Computed values

crystal & space group & case & method & remark & computed energy band gap [eV] \\
\hline
tetragonal vanadium tungsten nitride (V3W3N4) & P4mm & (110) slab, film thickness 8.2 Å & r2SCAN+SOC & - & 0.00 \\
Hg4Tl8TeSeO2 & C2/m & - & r²SCAN & doubtful: it relaxed to a cell whose proportions differ from the given one's by over 8% & 0.00 \\